Computed values

With GFN1-xTB (tight binding), we obtain for GeSi2 (space group C2/m) a cell volume per atom of 22.7 Å3/atom. Calculations on ordered Sr0.25Ca0.75O (space group P-43m) with PBEsol yield a formation energy per atom of -2.76 eV per atom. With r²SCAN+rVV10, we obtain for MnPSe (space group Pmn21) a cell volume per atom of 14.4 Å3/atom. Calculations on HfLi2N2 (space group P-3m1) with DD-RSH-CAM yield a calculated smallest direct gap of 4.144 eV.